First-principles data

formula; symmetry; case; method; remark; site spin magnetisation (Voronoi-cell integration) [electrons]
4H-SiC; P63mc; C on Si's site next to P on Si's site, 4H polytype, charge 0, spin 1/2, on the quasi-cubic site of Si and the quasi-cubic site of Si, about C1 symmetry, nucleus: Si with 4 C at 1.88 to 1.90 Å, 2.67 Å from the atom with the most spin; DD-PBE0 on HSE06 geometries; this charge is never the stable one; 0.034